Calculated properties

We ran ωB97M-V/C-PCM//B3LYP-D4 with no outer waters on the reaction [Zr(H2PO4)(OH)(H2O)6]²⁺ + H3PO4 ⇌ [Zr(H2PO4)2(H2O)6]²⁺ + H2O in aqueous solution (ligand, in any protonation state: phosphate) (remark: not checked against measurements, and ωB97M-V/SMD's mean absolute error on binding constants is 9.3 log units) and found that its logarithm of the equilibrium constant (log_10 K) at 25 °C is 10.2.
We ran ωB97M-V/SMD//B3LYP-D4 on the H3PO4-assisted hydrolysis of the Si-H bond of Si(OSiH3)2(SiH3)-H in aqueous solution (cluster model of silicon's native oxide) (microsolvated by 3 extra waters, 1 mol/L etchant, associative route) (remark: this method missed its lab check) and found that its complexation free energy at 25 °C (reactant complex minus separated reactants) is 29.5 kJ mol⁻¹, its free energy of activation from the separated reactants to the first transition state at 25 °C (Si–O bond formation with 2 hydrogen transfers) is 91.7 kJ mol⁻¹, its free energy ΔG of the reaction intermediate referenced to infinitely separated reactants (adduct, 25 °C) is 72.5 kJ mol⁻¹, its ΔG(separated reactants → TS2) for Si–H bond cleavage with transfer of H at 25 °C is 103.0 kJ mol⁻¹ and its ΔG(separated reactants → product complex) at 25 °C is -52.6 kJ mol⁻¹.
We ran binary-encounter-Bethe (BEB) theory on G0W0 levels//ωB97X-D3(BJ) on gaseous WI6 (name: tungsten hexaiodide) (remark: not checked against measurements) and found that its peak electron-impact TICS is 41.5 Å² and its peak position of the electron-impact ionization cross section is 51 eV.
We ran HSE06 on r2SCAN geometries on Zn2SnO4 (P4122) with Ti at 1.5×10²¹ cm⁻³ on 6.25% of Zn sites (neutral impurity under periodic boundary conditions, site surrounded by 6 O, site-symmetry group 2, cell held at the undoped r2SCAN lattice, without spin-orbit coupling) (remark: not checked against measurements) and found that its doping-induced shift of the lowest level of the split valence band edge (majority spin) is -0.420 eV, its spectral wt. (lowest VB-edge sublevel, maj. spin) is 10 %, its shift due to doping of the second-lowest majority-spin level arising from the splitting of the valence band maximum (VBM) is -0.073 eV, its spectral weight of the second-lowest VBM-derived level (majority spin) is 47 %, its shift on doping of the third level from the bottom of the split valence band edge, spin majority is 0.020 eV and its third-lowest split VB-edge level spectral weight, majority spin is 26 %.
We ran harmonic transition-state theory on RPBE//rev-vdW-DF2 on the elementary step Ir(cyclo[CCHCHCHCH])(C2H4)2(ads) → Ir(C2H4)2(ads) + cyclo[CCHCHCHCH](ads) on the Ir(100) surface (remark: a bond is so stretched that an adsorbate may be little more than its pieces) and found that its log10 of the reverse rate constant in s⁻¹ at 300 °C, per site at unit coverages is 6.4.
When polar orthorhombic (Pca21) Hf0.5Zr0.5O2 with Al on 6.25% of the cation sites and Ta on 6.25% of the cation sites ((001) film under -2% biaxial strain, one quasirandom Hf14Zr14Al2Ta2O64 supercell, lowest of the unconstrained polarization-reversal paths found, 32 f.u. reversed) is calculated with HSE06 on r2SCAN+rVV10 geometries, the calculated band gap (at the transition state) is 5.39 eV.
We ran rev-vdW-DF2 on an ordered monolayer of the amine C18H39N (R-NH2 → RNH2*, R = octadecyl) on (110) face of bare copper (coverage 4.46 molecules nm⁻², 2 per surface cell) and found that its no. of gauche bonds in tails is 0 per cell, its average number of bonds to the surface is 1 per molecule and its mean d(N_mol–Cu_surf) is 2.10 Å.
When a pair made of carbon incorporated on the phosphorus sublattice and cadmium incorporated on the indium sublattice in InP (charge -1, spin 1/2, about C3v symmetry, nucleus: In with 4 P at 2.55 to 2.57 Å, 6.57 Å from the atom with the most spin, mean of 3 alike) is calculated with PBEsol on HSE06 geometries, the net unpaired spin inside the atomic Voronoi polyhedron is 0.006 electrons.
We ran r2SCAN on HSE06 geometries on a pair made of molybdenum incorporated on the indium sublattice and fluorine at an interstitial site in c-In2O3 (charge +1, spin 1/2, on the In site with 6 O at a mean 2.19 Å, about C1 symmetry, nucleus: In with 6 O at 2.17 to 2.31 Å, 3.75 Å from the atom with the most spin) and found that its e²Qq/h of ¹¹⁵In is 171 MHz and its net unpaired spin inside the atomic Voronoi polyhedron is 0.005 electrons.
We ran ωB97X-D3(BJ) on the product complex of the gas-phase ligand exchange Sb(N(CH3)2)3 + AlCl3 → Sb(N(CH3)2)2Cl + Al(N(CH3)2)Cl2 (spin multiplicity 1) and found that its r_Al–N (bond formed during the reaction) is 1.86 Å and its Al-N Mayer bond order (bond formed by the reaction) is 0.83.
We ran HISS on an As vacancy near the interface of Al2O3 on As-terminated In0.5Ga0.5As(001) (d = 6.8 Å from interface 1 on the In0.5Ga0.5As side, upper In0.5Ga0.5As (001) face with As termination contacting Al2O3, 2×Ga + 2×In coordination) (remark: one site in one model; the defect moves or rebonds away from this site; includes a wider rearrangement of the stack; not converged with the cell's size; the same calculation in HSE06 missed its lab check) and found that its spacing of the (q/q−1) and (q+1/q) charge transition levels, U_eff = ε(q/q−1) − ε(q+1/q), at q = -2 is -0.43 eV.
When Ni interstitial in a-Y2O3 (ground-state site in each structural model, averaged over models) is calculated with PBEsol on r2SCAN geometries (remark: not checked against measurements; a learned potential made the glass), the (0/1+) level relative to the valence band maximum is 1.93 eV.